Ni₂V₂O₇ (nickel pyrovanadate) (C2/c) / HSE12s (remark: not the ground state) / max. atomic spin moment ms 1.772 Bohr magnetons